Simulation summary

Formula, Symmetry, Case, Theory, Result, experiment
ordered AlP0.5As0.5, Pmn21, "(100)-oriented surface, slab thickness = 3.9 Å", HSE06, calculated smallest direct gap 2.957 eV, -
Ti2GaC, R3m, -, HSE06, energy of formation -0.87 eV per atom, -
InGaZnO4, R3m, "rhodium atom occupying an indium lattice site, on 1 of 4 sublattice sites", HSE06, calculated widest gap near the Fermi level 2.643 eV; calculated gap between filled and empty levels 2.643 eV, undoped InGaZnO4 (R-3m): band gap = 3.5 eV (single crystal)
monoclinic Cu2SiS3, -, -, MACE-MPA-0 (machine-learned potential), energy of formation -0.45 eV per atom, -